With HSE06, we obtain for Sn4PtS10 (P-3m1) a calculated minimum vertical band gap of 2.200 eV.
With r²SCAN+D3(BJ), we obtain for Bi (Im-3m) (remark: doubtful) an average Fermi velocity of 14.19 10⁵ m/s and an energy relative to the C2/m phase of 130.8 meV/atom.
Calculations on LaLuO3 (P3m1) (+1.2% biaxial strain in the (0001) plane) with MACE-MPA-0 (machine-learned potential) yield a volume per atom of 14.8 Å3/atom.
Calculations on Be3MnAu3Cd (R3) with PBEsol yield a volume per atom of 13.8 Å3/atom.
With PBEsol, we obtain for HgZn3S4 (P3m1) a bulk modulus B of 72 GPa.
With PBEsol, we obtain for Ta5SbAs3 (Cm) ((001)-plane biaxial strain: -1%) a lattice parameter a of 13.83 Å, a b lattice parameter of 3.371 Å, a lattice parameter c of 9.723 Å, a ρ of 12.62 g/cm³, a mean NN distance of 2.644 Å and a shortest center-to-vertex distance in the As coordination polyhedron of 2.588 Å.
Calculations on Ge2BiSb3Te8 (Pm) ((001)-plane biaxial strain: +1%) with PBE0@PBE (remark: doubtful: the step to a band edge, which was taken from another method's bands, may not hold here) yield a calculated minimum vertical band gap of 0.991 eV.
With MACE-MPA-0 (machine-learned potential), we obtain for GaPb3 (P6_3/mmc) a volume per atom of 29.0 Å3/atom.
With PBEsol, we obtain for PbZrO3 (lead zirconium oxide) (I4/m) a calculated minimum vertical band gap of 2.330 eV.
With r2SCAN, we obtain for Sc2InN3 (P4/mmm) (+1.5% [001] uniaxial strain) a calculated energy band gap of 0.66 eV.
Calculations on CdZn3O4 (Amm2) with SevenNet-l3i5 (machine-learned potential) (remark: without LO-TO splitting) yield a highest Γ-point phonon frequency of 542 1/cm.
Calculations on layered alpha-lithium metaaluminate ((0001)-plane biaxial strain: -2.4%) with PBEsol (remark: without LO-TO splitting) yield a highest Γ-point phonon frequency of 746 1/cm.